First-principles data

Mg2Zn5O7 (space group Imm2), neutral Zn vacancy (site 3 of 3), 28-atom cell
functional: r²SCAN
net spin moment of the cell: 2 μB
largest spin moment on one atom: 0.368 μB

triclinic barium strontium chromium fluoride BaSr2CrF8 (space group P-1), neutral Cu interstitial, 36-atom supercell
functional: r²SCAN
net spin moment of the cell: 11 μB
largest spin moment on one atom: 3.248 μB

orthorhombic zirconium tungstate (space group Pmn21), La at the Zr position, substituted fraction x = 1/4
functional: BLYP
net spin moment of the cell: 1 μB
largest spin moment on one atom: 0.206 μB

β-GaS (space group P63/mmc), Ru substituting for S, 1 in 16
functional: HSE
net spin moment of the cell: 2 μB
largest spin moment on one atom: 1.930 μB

cubic MgBa2SeO6 (space group Fm-3m), neutral vacancy on the Mg sublattice, 40-atom supercell
functional: BLYP
remark: doubtful: the moment doesn't fit the electron count, so bands are partly filled on this k-mesh
net spin moment of the cell: 0.706 μB
largest spin moment on one atom: 0.042 μB

CrAlSe3 (space group Cmc21), neutral Se-on-Al antisite, 30-atom cell
functional: rVV10
remark: doubtful: the moment doesn't fit the electron count, so bands are partly filled on this k-mesh
net spin moment of the cell: 17.89 μB
largest spin moment on one atom: 2.964 μB

Ga7AlP7As (space group Cm), neutral P vacancy (site 5 of 7), 32-atom cell
functional: LDA
remark: doubtful
net spin moment of the cell: 0.000 μB
largest spin moment on one atom: 0.000 μB

rhombohedral Fe2BaB2O7 (space group R32), N at the O position (2-fold site), substituted fraction x = 1/28
functional: mBEEF
remark: not the ground state
net spin moment of the cell: 39 μB
largest spin moment on one atom: 4.100 μB

CrPd2O6, neutral O vacancy (next to 1 Cr and 2 Pd) in a sheet, 27-atom cell
functional: GGA-PBEsol
net spin moment of the cell: 6 μB
largest spin moment on one atom: 1.801 μB

K3V5O14 (space group P31m), Sn substituting for V (4-fold site), 1 in 10
functional: GGA-PBEsol
net spin moment of the cell: 1 μB
largest spin moment on one atom: 0.134 μB

tetragonal rubidium silver carbide RbAgC2 (space group P4/mmm), As at the C position, substituted fraction x = 1/16
functional: PBEsol+SOC
net spin moment of the cell: 0.999 μB
largest spin moment on one atom: 0.280 μB
largest orbital moment on one atom, in size: 0.016 μB

W3MoS5Te3 (space group Pm), neutral S vacancy (site 2 of 5), 24-atom cell
functional: rVV10
remark: doubtful
net spin moment of the cell: 0.264 μB
largest spin moment on one atom: 0.113 μB

orthorhombic yttrium silver zirconium sulfide YAgZrS4 (space group Imma), Bi at the S position (next to 1 Ag, 2 Y and 1 Zr), substituted fraction x = 1/16
functional: HSE
remark: doubtful
net spin moment of the cell: 1 μB
largest spin moment on one atom: 0.346 μB

rhombohedral barium scandium oxide Ba3Sc4O9 (space group R-3m), Mn at the Sc position (site 2 of 2), substituted fraction x = 1/12
functional: GGA-PBEsol
net spin moment of the cell: 4 μB
largest spin moment on one atom: 3.256 μB

monoclinic lanthanum scandium nickel sulfide LaScNiS3 (space group P21/m), neutral vacancy on the S sublattice (6-fold site), 24-atom supercell
functional: HSE
remark: doubtful
net spin moment of the cell: 0.500 μB
largest spin moment on one atom: 0.230 μB

delafossite CuYO2 (space group R-3m), P at the Cu position, substituted fraction x = 1/13
functional: r²SCAN
net spin moment of the cell: 2 μB
largest spin moment on one atom: 0.485 μB

rhombohedral cadmium aluminum tin oxide CdAl2SnO6 (space group R3), Tl at the Cd position, substituted fraction x = 1/7
functional: AM05
remark: doubtful: the moment doesn't fit the electron count, so bands are partly filled on this k-mesh
net spin moment of the cell: 0.749 μB
largest spin moment on one atom: 0.253 μB

SrTa2O6 (space group Pnma), Br substituting for O (site 2 of 4), 1 in 24
functional: optB88-vdW
remark: doubtful: the moment doesn't fit the electron count, so bands are partly filled on this k-mesh
net spin moment of the cell: 0.748 μB
largest spin moment on one atom: 0.217 μB

wurtz-stannite copper zinc silicon sulfide, Re at the Si position, substituted fraction x = 1/4
functional: r²SCAN
net spin moment of the cell: 1 μB
largest spin moment on one atom: 0.483 μB

La2Si2O7 (space group P1), P substituting for O (site 1 of 14), 1 in 28
functional: r²SCAN+rVV10
net spin moment of the cell: 1 μB
largest spin moment on one atom: 0.383 μB

beta′-MoO3 (space group P21/c), Hf substituting for Mo (site 2 of 2), 1 in 8
functional: LDA
net spin moment of the cell: 2 μB
largest spin moment on one atom: 0.528 μB

tetragonal Rb2TeBr4I2 (space group I4/m), neutral Te on the I site, 36-atom supercell
functional: LDA
net spin moment of the cell: 1 μB
largest spin moment on one atom: 0.841 μB

pyrite-type SiN2, Ru at the Si position, Ru doping level: 6.25%
functional: TASK
net spin moment of the cell: 2.009 μB
largest spin moment on one atom: 1.489 μB

trigonal Al2GaBP4 (space group P3m1), neutral vacancy on the B sublattice, 32-atom supercell
functional: GGA-PBEsol
net spin moment of the cell: 0.940 μB
largest spin moment on one atom: 0.172 μB